First-principles data

Within r²SCAN, the (010) facet of Ga$_5$Ni$_3$Dy$_2$ in Ibam, orthorhombic is found to have a workfunction of 3.86 eV.
Within HSE06, on the structure from r²SCAN, of the electrons alone, at long wavelengths, calcium-ferrite-type CaGa$_2$O$_4$ in Pnma, orthorhombic is found to have a HSE06 birefringence of 0.037 and a refractive index n (HSE06) of 1.950. As measured, CaGa2O4 (phase not stated) has a refractive index of 1.778 (at 589 nm, greatest principal value).
Within r²SCAN, the (211) surface of RaF2 in Fm-3m is found to have a surface formation energy of 0.49 J/m^2.
CuY$_3$O$_6$ in P-1, triclinic was studied in r²SCAN+U with the gap of HSE06, with independent particles, where its k$_{film}$(193 nm) equals 0.20 and its n (film, λ = 193 nm) equals 1.71.
Within r²SCAN, Zr2Ga3 in Fdd2 is found to have a current spin polarisation (positive for majority spin) of 0.00 %, a minimum plasma energy ħω_p over all directions of 2.58 eV, a largest principal value of the plasma frequency tensor of 4.09 eV, a resistivity–mean free path product of 19.7 10⁻¹⁶ Ω m², a ρ$_{0λ}$ along the optimal transport axis of 13.7 10⁻¹⁶ Ω m² and a resistivity–mean free path product along the least favorable axis of 27.6 10⁻¹⁶ Ω m².
Co$_4$Fe$_5$Ge in C2/m, monoclinic was studied in phonons alone in PBEsol, with the spins held in order, at 300 K, where its mean free path of conduction electrons at 300 K limited by lattice vibrations alone equals 25.1 nm and its resistivity due to electron-phonon scattering at 300 K equals 7.36 uOhm cm.
Within r²SCAN, tetragonal spinel Cu$_2$GeO$_4$ is found to have a magnetic moment of 0.00 μB per atom.
V$_4$LiO$_{10}$ in Pmn2$_1$, orthorhombic was studied in r²SCAN+U, where its largest atom-resolved magnetic moment equals 0.64 μB, its μ$_{0M}$ equals 0.00 T and its energy of the lowest non-ferromagnetic order relative to the ferromagnetic state equals -9 meV per magnetic atom.
Sr$_2$CaP$_2$O$_8$ in R-3m, rhombohedral was studied in HSE, where its volume equals 12.5 Å³ per atom.
ScB3O6 in C2 was studied in r²SCAN+rVV10, where its computed band gap equals 4.78 eV.
Within r²SCAN, the (001) facet of Ag$_2$Mg$_2$Li in Cmcm, orthorhombic is found to have a surface formation energy of 0.88 J/m^2.
Within HSE, In$_2$ZnCu$_2$Se$_5$ in C222$_1$, orthorhombic is found to have a magnetic moment of 0.00 μB per atom.